Calculated properties

Calculations on As₃Ba (C2/m, no. 12) with r2SCAN+SOC yield a near-Fermi-level density of states (DOS, window half-width ≈ 0.2 eV) of 0.055 states/eV per atom. With HSE06 hybrid DFT, we obtain for Ir7Al (Fm-3m) a near-Fermi-level density of states (DOS, window half-width ≈ 0.2 eV) of 0.709 states/eV per atom.